DFT results

r²SCAN+rVV10 predicts that a substrate-free ZrO2 film 8 cation layers thick, cut parallel to the (-101) plane of the monoclinic P21/c crystal (2 O replaced by 2 F apiece on each surface per 35 Å² cell) (remark: not checked against measurements) has a spacing between cation layers 1 and 2 (counted from the surface, mean of both faces) of 1.878 Å, a spacing between cation layers 2 and 3 (counted from the surface, mean of both faces) of 2.030 Å, a spacing between cation layers 3 and 4 (counted from the surface, mean of both faces) of 1.969 Å and a spacing between cation layers 4 and 5 (counted from the surface, mean of both faces) of 1.958 Å.